{"compound": "bare Ru(0001)", "system": "surface Ru atom (bonded to 9 Ru, and to Ta of the adsorbate; 0.1 Å above the adsorbate-free surface's top heavy atom) beside reacted Ta(NMe2)5 (split into C8H24N4Ta (on Ru) and C2H6N (on Ru)), coverage 0.99 per nm²", "method": "r²SCAN+rVV10", "remark": "other products may be lower", "minimum bond distance r_min(Ru–Ru) [angstrom]": 2.62, "largest bonded Ru–Ru distance [angstrom]": 2.77, "Ru(surface)-Ta(adsorbate) bond distance [angstrom]": 2.55}